Calculated properties

Formula  System  Method  Remark  Result
amorphous-phase InGaZnO4  O atom (bonded to 1 In and 2 Ga; 3.65 Å from the defect) at an O vacancy holding one H (charge +1; as H on metal; the missing O was bonded to 1 In, 2 Ga and 1 Zn; nearest metals Ga at 1.9 Å, Zn at 2.1 Å, In at 2.3 Å, Ga at 2.5 Å and Ga at 2.9 Å)  r²SCAN  not checked against measurements; a learned potential made the glass; without the cell's charged background, about 0.2 eV higher per unit of positive charge; with the core hole its sign may differ  initial-state O 1s core-level shift (CLS) from the mean O binding energy in the defect-free film 0.18 eV; O 1s binding energy shift in the initial-state approximation, relative to the same atom without the defect 0.01 eV
amorphous In-Zn-O with In:Zn = 1:1  O atom (bonded to 1 In and 3 Zn; 2.42 Å from the defect) at interstitial H (charge +1; as a hydroxyl; nearest metals Zn at 2.3 Å, Zn at 2.5 Å, In at 2.6 Å, Zn at 2.9 Å and In at 2.9 Å)  r²SCAN  not checked against measurements; a learned potential made the glass; without the cell's charged background, about 0.2 eV higher per unit of positive charge; with the core hole its sign may differ  initial-state O 1s core-level shift (CLS) from the mean O binding energy in the defect-free film 0.35 eV; O 1s binding energy shift in the initial-state approximation, relative to the same atom without the defect 0.12 eV
a-In–Ga–Zn–O with cation ratio In:Ga:Zn = 1:3:2  O atom (bonded to 1 Ga and 3 Zn; to 1 Ga and 2 Zn without the defect; 3.43 Å from the defect) at an O vacancy (charge +2; the missing O was bonded to 1 In, 1 Ga and 1 Zn; nearest metals Zn at 2.4 Å, In at 2.5 Å, Ga at 2.8 Å, Zn at 3.1 Å and Zn at 3.3 Å)  r²SCAN  not checked against measurements; a learned potential made the glass; without the cell's charged background, about 0.2 eV higher per unit of positive charge; with the core hole its sign may differ  initial-state O 1s core-level shift (CLS) from the mean O binding energy in the defect-free film 0.15 eV; O 1s binding energy shift in the initial-state approximation, relative to the same atom without the defect 0.34 eV
a-In–Ga–Zn–O with cation ratio In:Ga:Zn = 10:1:1  O atom (bonded to 4 In; 2.81 Å from the defect) at an O vacancy holding one H (charge -1; as H on metal; the missing O was bonded to 3 In; nearest metals In at 2.1 Å, In at 2.2 Å, In at 2.4 Å, Ga at 2.9 Å and In at 3.5 Å)  r²SCAN  not checked against measurements; a learned potential made the glass; it may ionize in a larger cell; metals trap two of the electrons, and in HSE06 such forms are almost never as stable as charge +1; includes a lasting rearrangement of the glass; without the cell's charged background, about 0.2 eV higher per unit of positive charge; with the core hole its sign may differ  initial-state O 1s core-level shift (CLS) from the mean O binding energy in the defect-free film 0.17 eV; O 1s binding energy shift in the initial-state approximation, relative to the same atom without the defect 0.25 eV
a-In–Ga–Zn–O with cation ratio In:Ga:Zn = 3:1:2  O atom (bonded to 1 In and 2 Ga; 2.21 Å from the defect) at interstitial H (charge -1; as a hydroxyl; nearest metals In at 2.6 Å, In at 2.6 Å, Ga at 2.7 Å, Zn at 2.8 Å and In at 3.1 Å)  r²SCAN  not checked against measurements; a learned potential made the glass; it may ionize in a larger cell; metals trap two of the electrons, and in HSE06 such forms are almost never as stable as charge +1; without the cell's charged background, about 0.2 eV higher per unit of positive charge; with the core hole its sign may differ  initial-state O 1s core-level shift (CLS) from the mean O binding energy in the defect-free film 0.30 eV; O 1s binding energy shift in the initial-state approximation, relative to the same atom without the defect -0.17 eV
amorphous-phase Ga2O3  O atom (neighbours Ga at 1.85 Å (which has 5 O), Ga at 1.87 Å (4 O), Ga at 1.92 Å (5 O)), defect-free, melt-quenched sample 3  r²SCAN  not checked against measurements; a learned potential made the glass  initial-state O 1s core-level shift (CLS) from the mean O binding energy in the defect-free film -0.17 eV
a-In–Ga–Zn–O with cation ratio In:Ga:Zn = 5:1:3  O atom (bonded to 3 In and 1 Zn; to 3 In without the defect; 3.73 Å from the defect) at an O vacancy holding one H (charge -1; as H on metal; the missing O was bonded to 3 In and 1 Zn; nearest metals In at 1.7 Å, Zn at 2.1 Å, In at 2.5 Å, In at 2.6 Å and In at 3.4 Å)  r²SCAN  not checked against measurements; a learned potential made the glass; it may ionize in a larger cell; metals trap two of the electrons, and in HSE06 such forms are almost never as stable as charge +1; without the cell's charged background, about 0.2 eV higher per unit of positive charge; with the core hole its sign may differ  initial-state O 1s core-level shift (CLS) from the mean O binding energy in the defect-free film -0.32 eV; O 1s binding energy shift in the initial-state approximation, relative to the same atom without the defect -0.28 eV
amorphous In-Ga-O with In:Ga = 3:1  O atom (bonded to 4 In; to 3 In without the defect; 3.67 Å from the defect) at an O vacancy holding one H (charge -1; as H on metal; the missing O was bonded to 1 In and 2 Ga; nearest metals Ga at 1.8 Å, In at 2.0 Å, Ga at 2.7 Å, Ga at 3.0 Å and Ga at 3.5 Å)  r²SCAN  not checked against measurements; a learned potential made the glass; it may ionize in a larger cell; metals trap two of the electrons, and in HSE06 such forms are almost never as stable as charge +1; without the cell's charged background, about 0.2 eV higher per unit of positive charge; with the core hole its sign may differ  initial-state O 1s core-level shift (CLS) from the mean O binding energy in the defect-free film -0.50 eV; O 1s binding energy shift in the initial-state approximation, relative to the same atom without the defect -0.09 eV